Computed values

| Crystal | Symmetry | System | Theory | Remark | Result |
|---|---|---|---|---|---|
| a-In–Ga–Zn–O with cation ratio In:Ga:Zn = 1:4:1 | - | In atom (bonded to 5 O; to 6 O without the defect; 2.70 Å from the defect) at an O vacancy (charge 0; the missing O was bonded to 3 In and 1 Ga; nearest metals Ga at 1.6 Å, In at 1.8 Å, In at 2.6 Å, In at 2.7 Å and Ga at 3.2 Å) | DFT (r2SCAN) | such values missed their lab check, which had only other elements; a learned potential made the glass; the sign means little, as η is near 1 | ¹¹⁵In quadrupolar coupling constant C_Q -130 MHz; η_Q 0.91 |
| the aqueous cleavage of the Si-Si bond of Si(SiH3)(OH)2-SiH3 (a cluster model of silicon) by HF | - | 1 further explicit water, etchant at 1 mol/L, associative path | DLPNO-CCSD(T)/CBS//B3LYP-D4 plus ωB97M-V/SMD solvation | this method missed its lab check | activation free energy at 25 °C (largest rise from the reactants or any earlier minimum) 101.5 kJ/mol; lg(k/s⁻¹) per bond from Eyring theory at 25 °C and c(etchant) = 1 mol/L -5.0 |
| low-density a-InGaZnO4 (ρ = 5.24 g/cm³) | - | O atom (neighbours Ga at 1.81 Å (which has 4 O), In at 2.06 Å (5 O), In at 2.11 Å (6 O); 2.13 Å from the defect) at an O vacancy (charge +2; the missing O was bonded to 1 In, 1 Ga and 1 Zn; nearest metals Ga at 2.4 Å, In at 2.5 Å, Zn at 2.6 Å, Ga at 2.8 Å and Zn at 3.3 Å), broadening of 1 eV, energy axis shifted so the ZnO peak matches experiment | r2SCAN with half a core hole | such values missed their lab check; a learned potential made the glass | E_onset (O K-edge, σ = 0.25 Mb) 531.97 eV; spectral centroid E_c of the oxygen K-edge absorption in the range 528 to 548 eV 538.87 eV; O K-edge NEXAFS peak position (1st of 3) 534.2 eV; energy of the 2nd of 3 maxima in the oxygen K-edge X-ray absorption spectrum 536.6 eV; O K-edge photoabsorption peak location (no. 3 of 3) 540.0 eV |
| wurtzite GaN | P63mc | Be on Ga's site next to interstitial F, charge 0, atom: N with 1 F at 1.54 Å and 3 Ga at 1.94 to 2.00 Å, 1.5 Å from the defect | DFT (r2SCAN) | - | ground-state Bader charge of N -0.82 e; change in N Bader charge relative to the perfect crystal 0.79 e |
| Ni(CH2CHCH2)Cp adsorbed on Ni/Si-terminated NiSi(111) precovered with 1.9 (Cp) per nm² | - | surface cell area 1.54 nm² | r2SCAN+rVV10//rev-vdW-DF2 | the same calculation in rev-vdW-DF2 missed its lab check on clean surfaces; the clean surface's cell may differ in width | adsorption energy relative to that on the clean surface (positive = destabilized) -0.03 eV |
| an O vacancy near the interface of GeO2 on Ge(001) | - | 4.8 Å into the amorphous GeO2 from interface 1, at a site bonded to 2 Ge | HISS | one site in one model; shallow levels aren't counted | single stable charge state over the full range of E_F in the Ge gap 0.00 e |
| abstraction reaction NiCl2 + GeH3 → NiCl + GeH3Cl in the gas phase | - | - | transition-state theory with Eckart tunneling on ωB97M-V//ωB97X-D3(BJ) | not checked against measurements; in ωB97M-V at 300 °C it's limited by collisions, so only an upper bound; overstated, as the saddle lies below the reactants | log10 of the high-pressure-limit rate constant (cm³ molecule⁻¹ s⁻¹) at 100 °C -9.5; log10 of the high-pressure-limit rate constant (cm³ molecule⁻¹ s⁻¹) at 200 °C -9.4; log10 of the high-pressure-limit rate constant (cm³ molecule⁻¹ s⁻¹) at 300 °C -9.4; log10 of the high-pressure-limit rate constant (cm³ molecule⁻¹ s⁻¹) at 400 °C -9.4 |
| V2AlC | No. 194 | Cd-for-vanadium substitution (Cd_V) | optB86b-vdW on r2SCAN geometries | not checked against measurements | heat of solution of cadmium (references: bulk Cd and bulk V) 3.87 eV |
| substitutional Si on an Al site at the metastable Al-terminated θ-CuAl2(001)/N-terminated WC-type TaN(0001) coincidence interface | - | one solute atom per 1.08 nm², with TaN strained 0.1% and -3.7% to fit a 3:15 surface-cell match at 15° rotation | DFT (PBEsol) | not checked against measurements; an idealized interface, with no sites tried inside the TaN; the clean interface may be only metastable; a lower structure may exist | segregation energy at the most stable site, relative to a substitutional site in bulk CuAl2 (negative = favorable segregation) -0.29 eV |
| C-type Y2O3 | - | vacancy–N defect pair (V_O–N_O), charge 0, spin 1/2, about C1 symmetry, nucleus: O with 4 Y at 2.23 to 2.30 Å, 2.23 Å from the atom with the most spin | r2SCAN on HSE06 geometries | - | eQV_zz/h at the ¹⁷O nucleus -0.86 MHz; spin density integrated over the atom's Voronoi cell 0.011 electrons |
| one S atom on free-standing monolayer h-BN with a four-atom hole (one N and its three neighbours) | - | - | rev-vdW-DF2 on r2SCAN+rVV10 geometries | r2SCAN+rVV10 missed the one such barrier measured; bonds of the sheet break open; the top is no saddle, but the path's highest minimum; partly strain, at r2SCAN+rVV10's lattice constant | transition-state energy for permeation relative to the free atom -5.76 eV; transition-state energy for passing through, relative to an adatom on the pristine sheet -4.79 eV |
| WCl5 on bare beta-Ga2O3(010) | - | undissociated, 0.73 molecules/nm² | HSE06-D3//r2SCAN+rVV10 | not checked against measurements; the surface is metastable, as it has a lower form; at best metastable, as a reacted form is lower in r2SCAN+rVV10; a bond of the surface opens | ΔE_ads (negative means binding) -4.02 eV |
| Pt | No. 225 | substitutional Se on the Pt site at the (111) intrinsic stacking fault | DFT (r2SCAN) | not checked against measurements; a lower structure may be missing | segregation energy at the site closest to the fault plane (negative = bound) -0.272 eV |
| alpha-quartz SiO2 | No. 154 | Na–Al defect pair (Na_i–Al_Si), charge -1, spin 1/2, about C1 symmetry, nucleus: O with 2 Si at 1.59 to 1.78 Å and 1 Na at 2.39 Å, 1.78 Å from the atom with the most spin | DD-PBE0 on HSE06 geometries | this charge is never the stable one | isotropic ¹⁷O HFCC -133 MHz; ¹⁷O anisotropic hfi parameter (A∥ − a)/2 -18.2 MHz; eQV_zz/h at the ¹⁷O nucleus -4.06 MHz; spin density integrated over the atom's Voronoi cell 0.134 electrons |
| a-In–Ga–Zn–O with cation ratio In:Ga:Zn = 2:1:2 | - | O atom (bonded to 1 In and 3 Zn at 1.95 to 2.20 Å), undefected host, quenched structure no. 7 | DFT (r2SCAN) | such values missed their lab check; a learned potential made the glass; the sign means little, as η is near 1 | electric quadrupole coupling constant C_Q of the O-17 nucleus -2.56 MHz; η_Q 0.99 |
| H loss from Si3H8* to give SiH3SiH2SiH2* and H* on the Si-terminated (110) facet of Mo3Si already carrying 8.9 Si adatoms per nm² | - | surface cell area 1.35 nm² | harmonic transition-state theory on RPBE//rev-vdW-DF2 | the reactant is unbound in this method, so this means little | lg(k_fwd/s⁻¹) at 200 °C 3.0; lg(k_fwd/s⁻¹) at 300 °C 4.3; lg(k_fwd/s⁻¹) at 400 °C 5.3 |
| zinc-blende ZnS | F-43m | Ti on Zn's site, net spin 1 μB at charge +1 and 2 μB at charge 0 | DD-r2SCAN | - | donor level (+/0) above E_v 2.00 eV; donor level (+/0) below E_c 1.94 eV |
| a-In–Ga–Zn–O with cation ratio In:Ga:Zn = 1:1:2 | - | O atom (bonded to 2 Ga and 1 Zn; 2.88 Å from the defect) at an O vacancy (charge +2; the missing O was bonded to 1 In and 2 Ga; nearest metals Ga at 1.8 Å, In at 2.4 Å, Ga at 2.7 Å, Ga at 3.2 Å and In at 3.6 Å) | LAK on r2SCAN geometries | such values missed their lab check; a learned potential made the glass | electric quadrupole coupling constant C_Q of the O-17 nucleus 3.73 MHz |
| product complex of the gas-phase ligand exchange NiH(tmeda)Cl + SiH4 → NiH2(tmeda) + SiH3Cl | - | triplet; tmeda: tetramethylethylenediamine | PBE0-D3(BJ)//ωB97X-D3(BJ) (ωB97X-V for some structures) | not checked against measurements; a ground state's spin is unsure | ΔH(298 K) relative to separated reactants 46.6 kJ/mol |
| amorphous In-Zn mixed oxide with a molar In-to-Zn ratio of 1:3 | - | O atom (neighbours Zn at 1.90 Å (which has 4 O), Zn at 2.02 Å (4 O), Zn at 2.04 Å (4 O), In at 2.07 Å (5 O); 2.38 Å from the defect) at an O vacancy (charge +2; the missing O was bonded to 2 In and 2 Zn; nearest metals Zn at 2.3 Å, Zn at 2.4 Å, In at 2.5 Å, In at 2.6 Å and Zn at 2.9 Å), broadening of 1 eV, energy axis shifted so the ZnO peak matches experiment | r2SCAN with a full core hole | such values missed their lab check; a learned potential made the glass | E_onset (O K-edge, σ = 0.25 Mb) 531.88 eV; spectral centroid E_c of the oxygen K-edge absorption in the range 528 to 548 eV 538.72 eV; O K-edge NEXAFS peak position (1st of 3) 533.3 eV; energy of the 2nd of 3 maxima in the oxygen K-edge X-ray absorption spectrum 536.0 eV; O K-edge photoabsorption peak location (no. 3 of 3) 538.0 eV |
| freestanding Ga2O3 membrane with (100) faces and 6 cation layers, taken from the β polymorph (C2/m) | - | hkl referred to a 12.2×3.0×5.8 Å cell, p(2×1) surface cell, clean surfaces, 2 Zn substituting Ga and 1 O vacancy per 35 Å², dopants at the film centre | r2SCAN+rVV10 | not checked against measurements | solution energy (taking up wurtzite ZnO and giving off β-Ga2O3) 0.909 eV per Zn; abs. change in face-to-face E_vac offset (doped vs. undoped) 0.12 eV |
| P-4m2 phase of Si3Ge with lead substituted for 3.12% of its germanium atoms (3.8×10²⁰ dopants per cm³) | - | neutral dopants arranged periodically in an ordered alloy, fixed undoped r2SCAN cell, without spin-orbit interaction | DFT (r2SCAN) | the same calculation in HSE06 missed its lab check | computed Δ(E_C − E_V) on doping for the host-like band edges -0.056 eV |
| chlorine at the Σ5 (210)[001] symmetric tilt grain boundary in fcc gold | - | one solute per 0.76 nm² of boundary area | RPBE | only its sign in r2SCAN was checked against measurements | ΔW_sep per solute atom (Rice-Wang), solute at the most stable site of either fracture surface, negative for embrittlement -1.68 eV |
| NiAl | No. 221 | randomly distributed substitutional Ti on Al sites, 12% of Al sites, equivalent to 6.1 per 100 total lattice sites | DFT (PBEsol) | - | typical Ti–Ti nearest-neighbor distance 3.67 Å; typical distance d(Ti–Al) to the closest Al atom 2.87 Å; typical distance d(Ti–Ni) to the closest Ni atom 2.48 Å; typical Al–Al nearest-neighbor distance 2.86 Å; typical distance d(Al–Ni) to the closest Ni atom 2.48 Å; typical Ni–Ni nearest-neighbor distance 2.85 Å |
| adsorbed Cl atom on IrSi(011) with Si termination | - | with b < a < c, Cl loading of 1.3 atoms/nm², in its most stable site | rev-vdW-DF2 | this method missed its lab check on pure metals | Cl adsorption energy relative to gas-phase HCl − ½ H2, negative when exothermic -1.36 eV |
| a single Zr adatom at an A step (with a square microfacet) of Pd(111) | - | - | r2SCAN+rVV10 | this method missed its lab check on barriers; the adatom is metastable, as it's lower once it enters or rearranges the surface; the slab's magnetism may be an artefact | migration barrier along the step bottom, by hopping 0.555 eV; Ehrlich–Schwoebel barrier for hopping (step-descent saddle energy minus terrace saddle energy) 1.328 eV; additional step-edge barrier for exchange descent, taken as descent saddle energy minus terrace saddle energy 0.194 eV |
| monoclinic HfO2 | No. 14 | Ti–S defect pair (Ti_Hf–S_O), charge -1, spin 1/2, on the O site with 3 Hf at a mean 2.08 Å, about C1 symmetry, nucleus: S with 1 Ti at 2.31 Å and 2 Hf at 2.40 to 2.49 Å, part of the defect, 2.31 Å from the atom with the most spin | r2SCAN on HSE06 geometries | - | ³³S nuclear quadrupole coupling constant -4.44 MHz; spin density integrated over the atom's Voronoi cell 0.015 electrons |
| fluorinated anatase TiO2(101), with 5.2 terminal F and 5.2 bridging F per nm² | - | C atom (bonded to 3 H and O) of intact adsorbed MeOH, adsorbate coverage of 0.86 per nm² | r2SCAN+rVV10 | - | bond distance R(C–H) 1.09 Å; bond distance R(C–O) 1.44 Å; height above the topmost non-hydrogen atom of the adsorbate-free surface 1.3 Å |
| bixbyite In2O3 | - | Tc-for-In substitution (Tc_In), charge +1, spin 3/2, on the In site with 6 O at a mean 2.18 Å, about S6 symmetry, nucleus: In with 6 O at 2.12 to 2.27 Å, 3.35 Å from the atom with the most spin, mean of 6 alike | PBEsol on HSE06 geometries | the isotropic part lacks core polarization | isotropic part of the ¹¹⁵In hyperfine interaction 115 MHz; b(¹¹⁵In) (A∥ = a + 2b) 2.33 MHz |
| F-43m GaP containing 7.7×10²⁰ cm⁻³ of Si_P defects (3.12% of P sites) | - | periodically repeated neutral dopants, lattice constants fixed at the undoped r2SCAN values, no SOC | HSE06 on r2SCAN geometries | not checked against measurements | VBM position above E_F 0.200 eV; height of the conduction-band minimum (CBM) above the Fermi energy 2.310 eV |
| fluorinated wurtzite ZnO(0001), with 5.6 bridging F per nm² | - | recoil ejection of F from the surface, outward normal impulse on the fluorine atom, bound to the surface via 3 zinc neighbors and recessed 0.01 Å from the highest atom, 1.08 nm² simulation cell at 0 K | DFT (r2SCAN) | on a coarse k-mesh that may miss the band edges | computed initial band gap of the slab (before the kick) 1.64 eV |
| aqueous conversion of [Sc(SO4)(OH)(H2O)5] (pentagonal bipyramidal, singlet, ligand bound by 1 sulfuryl O) to [Sc(SO4)(OH)(H2O)4] (octahedral, singlet, ligand bound by 1 sulfuryl O) | - | balanced by liquid water; ligand, in any protonation state: sulfate | PBE0-D3(BJ)/SMD//B3LYP-D4 with no outer waters | not checked against measurements | standard free energy change ΔG° at 25 °C -22.5 kJ/mol |